Mg2Ir5ZnB2 (space group P4/mbm) (relaxed using the r2SCAN functional) was studied in PBEsol + Boltzmann transport with a constant mean free path (remark: the same calculation in r2SCAN missed its lab check; a component's sign depends on the scattering that is assumed; so anisotropic that a polycrystal's value can lie far from the mean), where its ordinary Hall coefficient R_0 at 295 K in a weak field parallel to a (negative for electron-like carriers) equals 2.69 ×10⁻¹⁰ m³/C, its low-field ordinary Hall coefficient R_H at 295 K for B ∥ c equals -1.05 ×10⁻¹⁰ m³/C and its 295 K ordinary Hall coeff. (low field, avg. over directions, − for electrons, + for holes) equals 1.44 ×10⁻¹⁰ m³/C.

Within PBEsol + Boltzmann transport with a constant mean free path, beta-MgAgSb (space group P4/nmm) (relaxed using the r2SCAN functional) (remark: the same calculation in r2SCAN missed its lab check) is found to have an ordinary Hall coefficient R_0 at 295 K in a weak field parallel to a (negative for electron-like carriers) of 6.29 ×10⁻¹⁰ m³/C, a low-field ordinary Hall coefficient R_H at 295 K for B ∥ c of -1.88 ×10⁻¹⁰ m³/C and a 295 K ordinary Hall coeff. (low field, avg. over directions, − for electrons, + for holes) of 3.57 ×10⁻¹⁰ m³/C.

Within PBEsol + Boltzmann transport with a constant mean free path, ScRhSi2 (space group Pnma) (r2SCAN-optimized geometry with lattice parameters b < a < c) (remark: the same calculation in r2SCAN missed its lab check; may not be converged; so anisotropic that a polycrystal's value can lie far from the mean) is found to have an ordinary Hall coefficient R_0 at 295 K in a weak field parallel to a (negative for electron-like carriers) of -8.51 ×10⁻¹⁰ m³/C, a weak-field ordinary Hall coefficient at 295 K with the magnetic field along the b axis of 0.976 ×10⁻¹⁰ m³/C, a low-field ordinary Hall coefficient R_H at 295 K for B ∥ c of 10.6 ×10⁻¹⁰ m³/C and a 295 K ordinary Hall coeff. (low field, avg. over directions, − for electrons, + for holes) of 1.02 ×10⁻¹⁰ m³/C.

testibiopalladite (PdSbTe) (relaxed using the r2SCAN functional) was studied in HSE06 + Boltzmann transport with a constant mean free path (remark: the same calculation in r2SCAN missed its lab check; the mean Hall coefficient's sign depends on the scattering that is assumed), where its low-field ordinary Hall constant at 295 K (positive if hole-like) equals 1.05 ×10⁻¹⁰ m³/C.

Within r2SCAN + Boltzmann transport with a constant relaxation time, AgCuO2 (space group C2/m) (r2SCAN-optimized geometry with lattice parameters b < c < a) (remark: this method missed its lab check on Hall coefficients for a constant mean free path; its Fermi surface is small, so slight doping could change this greatly; it has a gap, or nearly one, in some functional, so may be no metal; the lattice has imaginary phonons at 295 K in one or more functionals; so anisotropic that a polycrystal's value can lie far from the mean) is found to have a 295 K ordinary Hall coeff. (low field, avg. over directions, − for electrons, + for holes) of -29.6 ×10⁻¹⁰ m³/C.

Pd5HgAs (space group P4/mmm) (relaxed using the r2SCAN functional) was studied in r2SCAN + SOC + Boltzmann transport with a constant mean free path (remark: the same calculation in r2SCAN missed its lab check; a component's sign depends on the scattering that is assumed), where its ordinary Hall coefficient R_0 at 295 K in a weak field parallel to a (negative for electron-like carriers) equals 1.83 ×10⁻¹⁰ m³/C, its low-field ordinary Hall coefficient R_H at 295 K for B ∥ c equals 0.996 ×10⁻¹⁰ m³/C and its 295 K ordinary Hall coeff. (low field, avg. over directions, − for electrons, + for holes) equals 1.55 ×10⁻¹⁰ m³/C.

Within r2SCAN + SOC + Boltzmann transport with a constant mean free path, NaBi (space group P4/mmm) (relaxed using the r2SCAN functional) (remark: the same calculation in r2SCAN missed its lab check; without dispersion, so weakly bound layers or chains may lie too far apart; the lattice has imaginary phonons at 295 K in one or more functionals; a component's sign depends on the scattering that is assumed; so anisotropic that a polycrystal's value can lie far from the mean) is found to have an ordinary Hall coefficient R_0 at 295 K in a weak field parallel to a (negative for electron-like carriers) of -2.68 ×10⁻¹⁰ m³/C, a low-field ordinary Hall coefficient R_H at 295 K for B ∥ c of -1.87 ×10⁻¹⁰ m³/C and a 295 K ordinary Hall coeff. (low field, avg. over directions, − for electrons, + for holes) of -2.41 ×10⁻¹⁰ m³/C.

Within PBEsol + Boltzmann transport with a constant relaxation time, covellite CuS (space group P63/mmc) (r2SCAN structure) (remark: the same calculation in r2SCAN missed its lab check on Hall coefficients for a constant mean free path; so anisotropic that a polycrystal's value can lie far from the mean) is found to have an ordinary Hall coefficient R_0 at 295 K in a weak field parallel to a (negative for electron-like carriers) of 3.36 ×10⁻¹⁰ m³/C, a low-field ordinary Hall coefficient R_H at 295 K for B ∥ c of 6.58 ×10⁻¹⁰ m³/C and a 295 K ordinary Hall coeff. (low field, avg. over directions, − for electrons, + for holes) of 4.43 ×10⁻¹⁰ m³/C.

Within RPBE + Boltzmann transport with electron-phonon scattering, Li2CuSn (space group F-43m) (remark: the same calculation in r2SCAN missed its lab check on Hall coefficients for a constant mean free path) is found to have a low-field ordinary Hall constant at 295 K (positive if hole-like) of 2.24 ×10⁻¹⁰ m³/C and a phonon-limited μ_H(295 K) of 26 cm²/Vs.

Within PBEsol + Boltzmann transport with a constant mean free path, Pt2Ga (space group Pmma) (r2SCAN-optimized geometry with lattice parameters b < c < a) (remark: the same calculation in r2SCAN missed its lab check) is found to have an ordinary Hall coefficient R_0 at 295 K in a weak field parallel to a (negative for electron-like carriers) of -15.0 ×10⁻¹⁰ m³/C, a weak-field ordinary Hall coefficient at 295 K with the magnetic field along the b axis of -36.0 ×10⁻¹⁰ m³/C, a low-field ordinary Hall coefficient R_H at 295 K for B ∥ c of 13.1 ×10⁻¹⁰ m³/C and a 295 K ordinary Hall coeff. (low field, avg. over directions, − for electrons, + for holes) of -12.6 ×10⁻¹⁰ m³/C.

Within HSE06 + Boltzmann transport with a constant relaxation time, Ta2V3Si (space group P63/mmc) (r2SCAN structure) (remark: the same calculation in r2SCAN missed its lab check on Hall coefficients for a constant mean free path) is found to have an ordinary Hall coefficient R_0 at 295 K in a weak field parallel to a (negative for electron-like carriers) of 6.29 ×10⁻¹⁰ m³/C, a low-field ordinary Hall coefficient R_H at 295 K for B ∥ c of -2.16 ×10⁻¹⁰ m³/C and a 295 K ordinary Hall coeff. (low field, avg. over directions, − for electrons, + for holes) of 3.48 ×10⁻¹⁰ m³/C.

Within PBEsol + Boltzmann transport with a constant mean free path, WNiP2 (space group P63/mmc) (relaxed using the r2SCAN functional) (remark: the same calculation in r2SCAN missed its lab check) is found to have an ordinary Hall coefficient R_0 at 295 K in a weak field parallel to a (negative for electron-like carriers) of 0.423 ×10⁻¹⁰ m³/C, a low-field ordinary Hall coefficient R_H at 295 K for B ∥ c of -9.17 ×10⁻¹⁰ m³/C and a 295 K ordinary Hall coeff. (low field, avg. over directions, − for electrons, + for holes) of -2.77 ×10⁻¹⁰ m³/C.

Within PBEsol + Boltzmann transport with a constant relaxation time, antiperovskite La3InN (space group Pm-3m) (r2SCAN structure) (remark: the same calculation in r2SCAN missed its lab check on Hall coefficients for a constant mean free path; without dispersion, so weakly bound layers or chains may lie too far apart) is found to have a low-field ordinary Hall constant at 295 K (positive if hole-like) of -0.029 ×10⁻¹⁰ m³/C.

NiAs-type PtBi (relaxed using the r2SCAN functional) was studied in HSE06 + Boltzmann transport with a constant relaxation time (remark: the same calculation in r2SCAN missed its lab check on Hall coefficients for a constant mean free path), where its ordinary Hall coefficient R_0 at 295 K in a weak field parallel to a (negative for electron-like carriers) equals -0.823 ×10⁻¹⁰ m³/C, its low-field ordinary Hall coefficient R_H at 295 K for B ∥ c equals -1.03 ×10⁻¹⁰ m³/C and its 295 K ordinary Hall coeff. (low field, avg. over directions, − for electrons, + for holes) equals -0.892 ×10⁻¹⁰ m³/C.

RbAu5 (space group P6/mmm) (relaxed using the r2SCAN functional) was studied in r2SCAN + SOC + Boltzmann transport with a constant relaxation time (remark: the same calculation in r2SCAN missed its lab check on Hall coefficients for a constant mean free path; a component's sign depends on the scattering that is assumed), where its ordinary Hall coefficient R_0 at 295 K in a weak field parallel to a (negative for electron-like carriers) equals 1.52 ×10⁻¹⁰ m³/C, its low-field ordinary Hall coefficient R_H at 295 K for B ∥ c equals -1.84 ×10⁻¹⁰ m³/C and its 295 K ordinary Hall coeff. (low field, avg. over directions, − for electrons, + for holes) equals 0.399 ×10⁻¹⁰ m³/C.

AgMo6Se8 (space group R-3) (r2SCAN structure) was studied in r2SCAN + SOC + Boltzmann transport with a constant mean free path (remark: the same calculation in r2SCAN missed its lab check), where its ordinary Hall coefficient R_0 at 295 K in a weak field parallel to a (negative for electron-like carriers) equals -1.33 ×10⁻¹⁰ m³/C, its low-field ordinary Hall coefficient R_H at 295 K for B ∥ c equals -5.12 ×10⁻¹⁰ m³/C and its 295 K ordinary Hall coeff. (low field, avg. over directions, − for electrons, + for holes) equals -2.60 ×10⁻¹⁰ m³/C.